BaAl2SnO6 (P4/mmm, no. 123) / r²SCAN / mean density of states in a window of roughly ±0.2 eV centred on EF: 0.067 states/eV per atom